Simulation summary

r²SCAN gives trigonal Y3ScAl8 (P3m1, no. 156) an average interband dielectric loss factor ε″ over the 800–2500 nm band of 36. r²SCAN gives orthorhombic Sr3Ge5 (Cmcm, no. 63) an average interband dielectric loss factor ε″ over the 800–2500 nm band of 19. r²SCAN predicts that Ti4RhC2S (P-6m2) has an average interband dielectric loss factor ε″ over the 800–2500 nm band of 37. r2SCAN+rVV10 predicts that monoclinic La6Sb3AsS2 (C2/m, no. 12) has an average interband dielectric loss factor ε″ over the 800–2500 nm band of 2.1. r²SCAN predicts that tetragonal Pd4CuAg (P4/mmm, no. 123) has an average interband dielectric loss factor ε″ over the 800–2500 nm band of 38. r²SCAN predicts that tetragonal Sc2CoSn2 (I41/amd, no. 141) has an average interband dielectric loss factor ε″ over the 800–2500 nm band of 26. r²SCAN predicts that rhombohedral SrRh2Sb (R-3m, no. 166) has an average interband dielectric loss factor ε″ over the 800–2500 nm band of 22. r²SCAN predicts that tetragonal Y4CuSe3 (I4/mmm, no. 139) has an average interband dielectric loss factor ε″ over the 800–2500 nm band of 19.